Computed values

formula	symmetry	case	functional	remark	distance between the Ta-Ta neighbours that the load stretches most (at 17.5% shear strain) [Å]	distance between the Ta-Ta neighbours that the load stretches most (at 19.8% shear strain) [Å]	distance between the Ta-Ta neighbours that the load stretches most (at 21% shear strain) [Å]	distance between the Ta-Ta neighbours that the load stretches most (at 22.8% shear strain) [Å]	distance between the Ta-Ta neighbours that the load stretches most (at 24.5% shear strain) [Å]
Ta	Im-3m	in shear on (123) along [-1-11], other stresses relaxed	r2SCAN	past the first instability in r2SCAN	3.600	3.641	3.665	3.698	3.732